Computed values

Ca3Ir2Zn3 [Cmcm], (001) surface, 14.8 Å film | DFT (PBEsol) | surface energy: 0.96 J/m²